DFT results

Q: What does DFT (PBEsol) give for the (010) surface of Pd13Sn2 [P-1] (11.9 Å film)?
A: The surface energy is 1.73 J m-2.

Q: What does GFN1-xTB (tight binding) give for orthorhombic CSiGe$_2$ [Pmn2$_1$]?
A: The calculated electronic band gap is 0.00 eV.

Task: estimate the r2SCAN+rVV10 result for a (0 1 0)-oriented surface of orthorhombic Ti$_3$MoCo$_2$Si$_3$ [Amm2] (10.7 Å film).
Answer: average DOS within approximately ±0.2 eV of the Fermi level 0.725 states/eV per atom

Q: What does HSE06 hybrid DFT give for a magnesium atom occupying a zinc lattice site ($\mathrm{Mg_{Zn}}$) (site 1 of 2) in rhombohedral ordered Cd$_{0.4}$Zn$_{0.6}$O [R$\bar{3}$m] (1 in 12)?
A: The ΔE$_{sub}$ is -2.73 eV.

Q: What does SevenNet-l3i5 (machine-learned potential) give for neutral antisite indium on the titanium sublattice ($\mathrm{In_{Ti}}$) in cubic TiRuRhIn [F$\bar{4}$3m] (32-atom cell, from the pure elements)?
A: The ΔE$_f$ is 1.18 eV.

Task: estimate the DFT (PBEsol) result for a tungsten atom occupying a vanadium lattice site ($\mathrm{W_{V}}$) in orthorhombic MgVO$_3$ [Cmcm] (1 in 8) (remark: doubtful: the result may have an error that comes from the set-up or the analysis).
Answer: calculated max. energy gap near E$_F$ 0.392 eV

Q: What does DFT (PBEsol) give for neutral antisite scandium on the indium sublattice ($\mathrm{Sc_{In}}$) in rhombohedral Sc$_3$Pt$_4$In [R$\bar{3}$m] (32-atom cell)?
A: The average DOS within approximately ±0.4 eV of the Fermi level is 0.529 states/eV per atom.

Task: estimate the BEEF-vdW result for the (010) surface of Ba3LaO4 [C2/m] (5.7 Å film) (remark: doubtful: it includes the strain energy of another functional's geometry).
Answer: surface energy 0.76 J m-2

Q: What does r2SCAN meta-GGA give for La substituting for U in UNCl [P4/nmm] (1 in 8) (remark: doubtful: the cell isn't fully relaxed)?
A: The ΔE$_{sub}$ is -1.18 eV.

Q: What does r2SCAN meta-GGA give for the (10-10) surface of LaPd2Ga [P63/mmc] (7.6 Å film)?
A: The average nearest-neighbour interatomic distance is 2.663 Å, the film thickness measured between the outermost atomic centers is 6.138 Å and the min. internuclear distance is 2.554 Å.

Task: estimate the r2SCAN meta-GGA result for a (1 0 0)-oriented surface of orthorhombic ScTaCo$_2$Bi$_2$ [Pmn2$_1$] (4.3 Å film).
Answer: VBM depth below vacuum 4.09 eV

Task: estimate the HSE06 hybrid DFT result for a (1 0 0)-oriented surface of tetragonal Zr$_4$NiGe [I422] (9.7 Å film).
Answer: work function 2.92 eV

Q: What does DFT-LDA give for a (1 1 0)-oriented surface of orthorhombic ordered In$_{0.5}$Ga$_{0.5}$Sb [Pmc2$_1$] (11.6 Å film)?
A: The VBM depth below vacuum is 4.72 eV.

Task: estimate the HSE06 hybrid DFT result for a neutral S vacancy (3-fold site) in a sheet of Sb2STe2 (40-atom cell) (remark: doubtful: the cells may differ in a second way, such as a distortion that only some of them made, so their differences needn't come from the stated change).
Answer: greatest distance moved by any host atom 0.860 Å

Q: What does HSE06 hybrid DFT give for a (1 0 0)-oriented surface of tetragonal RuPtNi$_2$ [I$\bar{4}$m2] (5.4 Å film)?
A: The work function is 5.17 eV.

When SnS2 (P-3m1) is measured, the band gap is 2.2 eV (n-type).
Q: What does DD-RSH-CAM give for Zr substituting for Sn in 2H-SnS2 [P-3m1] (1 in 9)?
A: The calculated max. energy gap near E$_F$ is 2.301 eV and the calculated HOMO-LUMO energy gap ΔE$_{HL}$ is 2.301 eV.